First-principles data

barite-type CaSO4 [Pnma] by HSE06 => calculated energy band gap 8.24 eV
Lu13N19Y6 [R-3, No. 148], temperature: 300, grain: 50 by Boltzmann equation in PET-MAD, on a structure that the potential relaxed and DFT didn't => fraction of the scattering of heat-carrying phonons arising from four-phonon (4ph) processes at room temperature in a Boltzmann transport calculation with a machine learning interatomic potential (MLIP) 5.0 %, κ-weighted median phonon MFP (MLIP, BTE, 300 K) 137.3 nm, lattice thermal conductivity κ_a at room temperature (Boltzmann transport, ML potential) 10.88 W m⁻¹ K⁻¹, bb component of the lattice thermal conductivity tensor at room temperature (BTE with MLIP force constants) 10.88 W m⁻¹ K⁻¹, κ_ph ∥ c (300 K, BTE, ML potential) 11.30 W m⁻¹ K⁻¹, direction-averaged κ_L for 50 nm grains at room temperature from the phonon BTE with an MLIP 4.05 W m⁻¹ K⁻¹
BeRuSi [I4mm, No. 107] by r2SCAN => D_calc 6.88 g/cc, decomposition energy (negative if stable) 55 meV per atom, crystal binding energy relative to isolated atoms 5.51 eV/atom, total DOS at the Fermi energy 0.01 per eV per atom
CaY2ReIrH12 [R3m], (01-12) surface by r2SCAN (remark: may be polar) => surface energy per unit area 0.91 J m-2
MoNaO6Ta [P1, No. 1] by r2SCAN+U => elastic shear modulus 48 GPa, Young's modulus (Y) 123 GPa
C3CaN6Na4 [Im-3m, No. 229] by HSE06 => calculated energy band gap 4.61 eV
AsBrCdHg [Pmc21, No. 26] by r2SCAN+rVV10 => average electron effective mass 0.23 mₑ
B4Hf3N [R-3m, No. 166] by r2SCAN => D_calc 11.90 g/cc, decomposition energy (negative if stable) 33 meV per atom, crystal binding energy relative to isolated atoms 7.33 eV/atom, total DOS at the Fermi energy 0.17 per eV per atom
marcasite-type RuTe2 [Pnnm], temperature: 300 by derived from AMSET without the carriers' screening of phonons (r2SCAN's bands fitted to HSE06's, with spin-orbit coupling), and from the phonons' Boltzmann equation (r2SCAN) => peak n-type ZT at 900 K with the lattice thermal conductivity scaled from 300 K 0.58
AlCr2Te4 [Fd-3m] by r2SCAN => ΔH_f -0.46 eV/atom
Al4N4OZn [R3m, No. 160] by r2SCAN => elastic shear modulus 100 GPa, Young's modulus (Y) 256 GPa
Rh2Sb [Pnma, No. 62] by r2SCAN, from the Fermi surface => mean plasma energy ħω_p 2.45 eV
N4NbSi2 [R3m, No. 160] by r2SCAN => D_calc 4.41 g/cc, decomposition energy (negative if stable) 112 meV per atom, total DOS at the Fermi energy 0.11 per eV per atom
HfLuN2 [R-3m, No. 166] by r2SCAN => ρ(300 K) 11.7 μΩ-cm
BiO7Sr4 [P21, No. 4] by r2SCAN => incompressibility 87 GPa
InSb4Te7 [P-3m1] by r2SCAN+rVV10 => ΔH_f -0.17 eV/atom
As2InRbZn [Pnma, No. 62] by an optimally tuned hybrid with spin-orbit coupling => calculated energy band gap 0.82 eV
Fe2MgO6Pd [R3, No. 146] by r2SCAN+U => calculated lowest direct bandgap 1.42 eV
Mo3Mn2GaN [Fd-3m] by revTPSS (remark: the magnetic order is undecided) => maximum local magnetic moment 1.70 Bohr magnetons, μ_0M 0.46 T, magnitude of the spin polarisation P at the Fermi energy 20 %
LuSc6Se8 [Fm-3m] by r2SCAN => magnetization M 0.00 μB/atom
K2Se5 [Cmcm, No. 63] by r2SCAN+rVV10 => elastic shear modulus 12 GPa, Young's modulus (Y) 31 GPa
AlAs4CuGe2 [I-4, No. 82] by HSE06 => magnetization M 0.00 μB/atom
B6Cr2SiV2 [Cmmm, No. 65] by r2SCAN => magnetization M 0.00 μB/atom
zinc blende AlN by G0W0 from r2SCAN, before the exciton => one-shot GW bandgap before subtracting the exciton binding energy 5.35 eV
N5Sc2YZr2 [C2/m, No. 12], spin-orbit: if heavy by linear response in r2SCAN => electron-phonon interaction constant λ 0.39
Ni3WO6 [R3] by r2SCAN+U => D_calc 7.33 g/cc, decomposition energy (negative if stable) 56 meV per atom
wurtzite BeTe by r2SCAN => D_calc 5.01 g/cc, decomposition energy (negative if stable) 6 meV per atom, crystal binding energy relative to isolated atoms 3.49 eV/atom; vs measured: BeTe (F-43m): cohesive energy 661 kJ/mol (heats of formation); BeTe (zincblende, F-43m): density 5.09 g/cm³ (calculated density)
Ca2O4Pb [P-62m, No. 189] by r2SCAN => ΔH_f -2.31 eV/atom
Hg [Im-3m], (211) surface by r2SCAN => surface energy per unit area 0.23 J m-2
Sc2Te3 [Fddd, No. 70], (0 0 1) slab by r2SCAN => surface energy per unit area 0.36 J m-2
Zr2Co2SnTe [Pmc21] by r2SCAN+rVV10 => D_calc 8.48 g/cc, decomposition energy (negative if stable) 235 meV per atom, crystal binding energy relative to isolated atoms 5.09 eV/atom, total DOS at the Fermi energy 0.50 per eV per atom
HfTi2B6 [R-3m] by r2SCAN+rVV10 => ΔH_f -1.09 eV/atom